crystal, symmetry, method, formation energy per atom [eV per atom]
cubic Ba₂BiTaO₆, -, r2SCAN+rVV10, -2.82
ordered Zr₂In₀.₅Al₀.₅, P6̄m2, HSE06, -0.35